First-principles data

| Formula | Space group | Method | Result | experiment |
|---|---|---|---|---|
| delafossite CuFeO2 | R-3m | r²SCAN+U | m_spin(Fe) 3.99 Bohr magnetons | ordered moment 4.4 μB (delafosite, for Fe) |
| isoferroplatinum (FePt3) | - | r²SCAN+rVV10 | m_spin(Fe) 3.60 Bohr magnetons; m_spin(Pt) 0.16 Bohr magnetons | ordered moment 3.3 μB (for Fe) |
| Ca3Fe2Si3O12 | Ia-3d | RPBE | m_spin(Fe) 3.88 Bohr magnetons | - |
| Fe2TiO4 | No. 74 | PBE0 | m_spin(Fe) 3.44 Bohr magnetons | Fe2TiO4 (phase not stated): ordered moment 4.2 μB (for Fe, 4.2 K) |